Simulation summary

Crystal  Symmetry  Case  measured  Functional  E_f [eV per atom]
Sm3Co2Ge7  Cmmm  -  -  r2SCAN meta-GGA  -0.60
Ba8Mn8O21  No. 6  -  -  r2SCAN+U  -2.56
CaHf4N6  No. 12  -  -  r2SCAN meta-GGA  -1.78
V36CrRh17C18  P-6m2  -  -  GGA-PBEsol  -0.52
BaHf15Ti16Al16  No. 164  spin-unpolarized  -  r2SCAN meta-GGA  -0.26
Lu2Se2S  No. 71  -  -  rev-vdW-DF2  -1.89
Lu4SnN3  P63/mmc  -  -  r2SCAN meta-GGA  -1.70
Bi4As2Se3  No. 164  -  -  r2SCAN meta-GGA  -0.22
Cs2Al2O3(O2)  No. 8  -  -  r2SCAN+rVV10  -2.45
KPdSn3  I4mm  -  -  r2SCAN meta-GGA  -0.34
tetradymite-type Bi2Te2Se  No. 166  -  formation enthalpy -112 kJ/mol  r2SCAN+D4  -0.35
Y2Fe2Ni15  No. 166  -  -  r2SCAN meta-GGA  -0.19
Au2ZnGa2  No. 194  -  -  r2SCAN meta-GGA  -0.19
MgHf3N4  I4/mmm  -  -  r2SCAN meta-GGA  -1.81
YInS3  P212121  -  -  r2SCAN meta-GGA  -1.54
CoNiSi4  No. 227  -  -  r2SCAN meta-GGA  -0.42